First-principles data

compound & case & theory & remark & result \\
\hline
hydroxylated monoclinic ZrO2(-111), with 4.5 bridging OH per nm² & reaction C4H12NOSi* + H2 → C4H13NOSi + H* at a full inhibitor layer of bis(dimethylamino)dimethylsilane (bound by SiMe2(NMe2)2 + H* → SiC4H12N* + C2H7N; 2.3 per nm²), 1.33 nm² cell & ωB97M-V//r2SCAN+rVV10 & r2SCAN+rVV10 missed its lab check on layers' densities and losses; other bonds change too & reaction energy (from the separated reactants to the separated products) 2.90 eV; desorption energy of the gaseous product 1.39 eV \\
surface reaction CH$_{3}$C(O)$_{2}$CHC(CH$_{3}$)O* + O* ⟶ CH$_{3}$C(O)$_{2}$CHC(CH$_{2}$)O* + OH* on the Mo(110) slab & - & r2SCAN+rVV10//rev-vdW-DF2 & not checked against measurements & reaction energy (each species adsorbed separately) 0.56 eV \\
surface reaction CHCHC(CHC)CHC* + O* ⟶ CCHC(CHC)CHC* + OH* on the Co(0001) slab & - & RPBE//rev-vdW-DF2 & not checked against measurements & reaction energy (each species adsorbed separately) 0.33 eV \\
amorphous SiO$_{2}$ surface with an OH density of 4.1 nm⁻² & reaction O-H* + Mo(cht)(CO)3 → O-Mo(CO)3(cht·H)* (Mo(cht)(CO)3 = tricarbonyl(cycloheptatriene)molybdenum) at a full inhibitor layer of bis(dimethylamino)dimethylsilane (bound by SiMe2(NMe2)2 + H* → SiC4H12N* + C2H7N; 2.1 per nm²), less one molecule per cell,, in-plane cell area 1.45 nm² & HSE06-D3(BJ)//r2SCAN+rVV10 & not checked against measurements; one patch of a glass that a learned potential made; the reference layer relaxed to a lower form; the slab has a lower form & reaction energy (from the separated reactants to the adsorbed products) -0.22 eV \\
the reaction CH3N(C)CH3* + O* → CH3N(C)CH2* + OH* on Ru(0001) & - & optB88-vdW//rev-vdW-DF2 & not checked against measurements & reaction energy (each species adsorbed separately) 0.77 eV \\
amorphous Al$_{2}$O$_{3}$ surface with an OH density of 7.2 nm⁻² & reaction O-H* + GaCl3 → O-GaCl2* + HCl at a full inhibitor layer of (dimethylamino)trimethylsilane (bound by SiMe3(NMe2) + H* → SiC3H9* + C2H7N; 2.7 per nm²), less one molecule per cell,, in-plane cell area 1.11 nm² & ωB97M-V//r2SCAN+rVV10 & not checked against measurements; one patch of a glass that a learned potential made; the slab has a lower form & reaction energy (from the separated reactants to the separated products) -1.32 eV \\
SiClF$_{3}$(ads) → SiClF$_{2}$(ads) + F(ads) on Si-terminated NiSi$_{2}$(111) & - & r2SCAN+rVV10//rev-vdW-DF2 & not checked against measurements & reaction energy (each species adsorbed separately) -0.72 eV \\
bond scission of adsorbed Co(PF$_{3}$)$_{2}$ that gives Co(PF$_{3}$)* and PF$_{3}$* on the Si-terminated (111) surface of CoSi$_{2}$ & - & optB88-vdW//rev-vdW-DF2 & this method puts whole depositions too far uphill & reaction energy (each species adsorbed separately) -0.70 eV \\
bare C54-TiSi2(001) & reaction [C4H7O]* + Ru(tmm)(CO)3 → [C4H7O]Ru(tmm)(CO)2* + CO (Ru(tmm)(CO)3 = tricarbonyl(trimethylenemethane)ruthenium) at a full inhibitor layer of butanal (bound by butanal → C4H7O* + H*; 3.8 per nm²), less one molecule per cell,, 1.57 nm² cell & r2SCAN+rVV10 & not checked against measurements; the slab has a lower form & reaction energy (from the separated reactants to the separated products) 1.30 eV \\
CH$_{3}$CH$_{2}$CHC(ads) → CH$_{3}$CHCHC(ads) + H(ads) on Al-terminated γ-TiAl(110) & - & optB88-vdW//rev-vdW-DF2 & not checked against measurements & reaction energy (each species adsorbed separately) -0.12 eV \\
the reaction CH3CHCHC* → CH2CHCHC* + H* on N/Ti-terminated TiN(100) & - & RPBE//rev-vdW-DF2 & not checked against measurements & reaction energy (each species adsorbed separately) 0.74 eV \\
bare W(110) & reaction C2H5S* → C2H4 + SH* at a full inhibitor layer of diethyl sulfide (bound by Et2S → C2H5S* + C2H5*; 2.7 per nm²), 1.48 nm² cell & RPBE//r2SCAN+rVV10 & r2SCAN+rVV10 missed its lab check on layers' densities and losses & reaction energy (to the separated products) 1.16 eV \\
splitting of Rh(C$_{2}$H$_{5}$)F* into RhF* + C$_{2}$H$_{5}$* on the mixed aluminum/rhodium-terminated RhAl(110) surface & - & optB88-vdW//rev-vdW-DF2 & this method puts whole depositions too far uphill & reaction energy (each species adsorbed separately) 0.71 eV \\
clean Cu(111) surface & reaction AlMe2(OiPr) → C5H12AlO* + H* (by C-H scission; AlMe2(OiPr) = isopropoxodimethylaluminium), in-plane cell area 0.88 nm² & optB88-vdW//r2SCAN+rVV10 & not checked against measurements & reaction energy (from the separated reactants to the adsorbed products) -0.64 eV \\
Si(100)-(2×1) passivated with one Cl per dimer atom (two per dimer) & etch step (*Ge)SiCl3 + Cl2(g) → *GeCl + SiCl4(g) (Cl2 breaking the last Si-Ge back bond; once the site has reacted with 2 Cl2; Ge in place of three of the site's Si neighbours), 1.18 nm² slab cell & rev-vdW-DF2//r2SCAN+rVV10 & not checked against measurements; includes the strain of a crowded layer & reaction energy (from the separated reactants to the separated products) -3.66 eV \\
step in which adsorbed WOF$_{4}$ and adsorbed SiCl$_{3}$ react to give adsorbed WOF$_{3}$ and adsorbed SiCl$_{3}$F on Si-terminated tetragonal WSi$_{2}$(112) & - & optB88-vdW//rev-vdW-DF2 & this method puts whole depositions too far uphill & reaction energy (each species adsorbed separately) -1.06 eV \\
the reaction Cu(cod)* → Cu* + cod* on Al-terminated θ-CuAl2(001) & cod: 1,5-cyclooctadiene & rev-vdW-DF2 & this method puts whole depositions too far uphill; the surface itself rearranges & reaction energy (each species adsorbed separately) 0.14 eV \\
hydrogen loss from adsorbed PH$_{2}$ (PH$_{2}$* → PH* + H*) on the Ni/Si-terminated NiSi(010) slab with bulk axes b < a < c & - & rev-vdW-DF2 & not checked against measurements & reaction energy (each species adsorbed separately) -0.59 eV \\